Simulation summary

With ωB97X-D3(BJ), we obtain for the gas-phase protolysis ScCp3 + N2H4 → Sc(NH2NH)Cp2 + CpH a Sc-C distance (reacting bond in the first reactant) of 2.51 Å, a Sc-C Mayer bond order (reacting bond in the first reactant) of 1.66, a Hirshfeld charge on the Sc in the first reactant of 0.43 e, a H-N distance (reacting bond in the second reactant) of 1.02 Å and a H-N Mayer bond order (reacting bond in the second reactant) of 0.99.
Calculations on gaseous ScEt2(OH) (name: diethyl(hydroxo)scandium) with ωB97X-D3(BJ) yield a Sc-C distance (center to ligand) of 2.170 Å, a Sc-O distance of 1.879 Å, a C-Sc-C angle of 118 degrees, a smallest C-Sc-O angle of 119 degrees and a largest C-Sc-O angle of 120 degrees.